Calculated properties

| Formula | System | Theory | Remark | Barrier height from the adsorbed reactant to the transition state [eV] |
|---|---|---|---|---|
| the reaction Ru(EtCp)(dmpd)* → Ru(EtCp)* + dmpd* on Ru(0001) precovered with 0.6 dmpd per nm² | 1.59 nm² cell, dmpd: 2,4-dimethylpentadienyl | rev-vdW-DF2 | this method missed its lab check on clean surfaces' barriers; the path may rise further; only an estimate, as no saddle converged; further bonds break past the saddle | 0.92 |